DFT results

PBEsol run on beta-tin Si (I4_1/amd), (110) face, 6.7 Å thick film finished: workfunction = 4.90 eV; vs experimental value: Si (Fd-3m): work function 4.7 eV (single crystal, (110) face, clean reconstructed surface)
r2SCAN+SOC run on TiTaSi2 (Pmc2_1), (010) face, 5.0 Å thick film finished: workfunction = 4.50 eV
PBEsol run on C54 TiSi2 (Fddd), (001) surface, 12.7 Å film finished: workfunction = 3.72 eV; vs experimental value: TiSi2 (Fddd): work function 3.95 eV
PBEsol run on WGeSi, (010) film, about 8 Å thick ({001} on the underlying tetragonal axes), with Ta for the outermost Ge finished: workfunction = 3.60 eV